- Sn-substituted GaN (P63mc, N-site dopant fraction 2.78%, dopant concentration 1.2×10²¹ cm⁻³), neutral dopants in a periodic supercell, undoped r2SCAN lattice parameters, without SOC: HSE06 on r2SCAN geometries (remark: not checked against measurements) theoretical mean energy of the third-lowest majority-spin Sn p level in the gap (above the valence band edge) 1.79 eV, theoretical bottom of the third-lowest majority-spin Sn p level in the gap (above the valence band edge) 1.71 eV, theoretical top of the third-lowest majority-spin Sn p level in the gap (above the valence band edge) 1.92 eV, filling of the third-lowest majority-spin Sn p level in the gap 100 %, share on Sn of the third-lowest majority-spin Sn p level in the gap 35 %